First-principles data

1. (1 0 -1) Zr2AlGe surface (P21/m, no. 11): r2SCAN adsorption energy of whole H2 in r2SCAN -0.34 eV
2. Mg8In (I4/mmm, no. 139): r2SCAN net magnetic moment 0.00 μB/atom
3. Cs2SnP2 (Ibam, no. 72): r2SCAN+rVV10 volume 36.6 Å³/atom
4. Ta4BeAl (P4/mcc, no. 124): r2SCAN shear modulus 121 GPa, Young's modulus 300 GPa
5. Hf5IrAl2 (I4/mcm, no. 140): r2SCAN shear modulus 47 GPa, Young's modulus 124 GPa
6. (0 2 1) CaCl2 surface (Pbca, no. 61): r2SCAN surface energy 0.31 J/m2
7. GaOF (Pnma, no. 62): r2SCAN density 5.11 g/cm³, energy above competing phases 22 meV/atom, cohesive energy 4.61 eV/atom
8. CaZr4O9 (C2/m, no. 12): r2SCAN shear modulus 58 GPa, Young's modulus 156 GPa
9. (10-14) ordered Hf0.5Zr0.5N surface (R-3m, no. 166): r2SCAN+rVV10 work function 2.20 eV
10. Ba4O3 (R-3m, no. 166): r2SCAN+rVV10 formation energy -2.38 eV/atom
11. ordered Mg0.6Zn0.4Te (I-4m2, no. 119): r2SCAN+rVV10 calculated band gap 2.32 eV
12. TiNb3C3 (Pm-3m): r2SCAN net magnetic moment 0.00 μB/atom
13. BaPdS2 (Cmcm), (110) surface: r2SCAN ionization energy 3.47 eV
14. (0 0 1) Cu4Ag3 surface (I4/mmm, no. 139): the study of adsorption in HSE06 (starting from r2SCAN's structures) adsorption energy of COOH by HSE06 0.25 eV
15. GaAsTe (Pnma, no. 62): vdW-DF3-opt2 formation energy -0.19 eV/atom
16. (10-11) BaAl5 surface (P6/mmm, no. 191): PBEsol work function 3.92 eV
17. (1 0 1) IrGe surface (Pnma, no. 62): r2SCAN surface energy 1.76 J/m2
18. Ti5TaN6 (C2/m, no. 12): r2SCAN net magnetic moment 0.00 μB/atom
19. Y2NiMnO6 (P21/c, no. 14): r2SCAN volume 10.8 Å³/atom
20. (01-18) CePd5As surface (R-3, no. 148): r2SCAN surface energy 1.31 J/m2
21. PrPdSb (P63/mmc, no. 194): r2SCAN volume 24.9 Å³/atom
22. Heusler Cu2MnIn: r2SCAN formation energy -0.06 eV/atom
23. orthorhombic CaMoO3: r2SCAN density 5.16 g/cm³, energy above competing phases 35 meV/atom, cohesive energy 5.86 eV/atom; vs measured: density = 5.171 g/cm³ (perovskite type, X-ray cell volume)
24. Y2Cu7 (R-3m): r2SCAN density 7.55 g/cm³, energy above competing phases 25 meV/atom, cohesive energy 4.13 eV/atom, states at Fermi level 0.62 per eV per atom
25. TiMnGe (P-62m, no. 189): r2SCAN energy of the cheapest swap of two unlike atoms 1.31 eV
26. Ba8Ca8La8Bi7SbO48 (C2/m): r2SCANh net magnetic moment 0.00 μB/atom
27. Zr2MnFe3 (R-3m, no. 166): r2SCAN volume 15.1 Å³/atom
28. YTaGeH (P4/nmm, no. 129): r2SCAN+rVV10 formation energy -0.76 eV/atom
29. RhPt2 (Immm), (013) surface: r2SCAN work function 5.40 eV
30. (3 1 0) CaNi4Ga8 surface (I4/mmm, no. 139), ISPIN = 1: r2SCAN surface energy 1.20 J/m2
31. antifluorite Na2S: HSE06 calculated least direct gap 3.55 eV
32. Ca3Mg9Al8Si12O48 (C2, no. 5): HSE06 calculated band gap 7.08 eV